Simulation summary

[DFT (PBEsol)] a single Os adatom on Pd(111) (remark: functionals disagree on its spin): distance to the nearest Pd atom (at its lowest site) = 2.39 Å, height above the clean surface's outermost atom (at its lowest site) = 1.66 Å, Bader charge (at its lowest site) = 0.25 e, magnitude of its Hirshfeld spin moment (at its lowest site) = 2.40 μB, energy in the hcp hollow less that in the fcc hollow = 0.060 eV